Within DFT-PBE, NaLi2TlTe3 (space group P4/mmm) (remark: doubtful: the cell and its end members may not have kept one structure) is found to have a ΔE_mix vs. Pm-3m Li3TlTe3 and Pm-3m Na3TlTe3 of 4.200 meV/atom.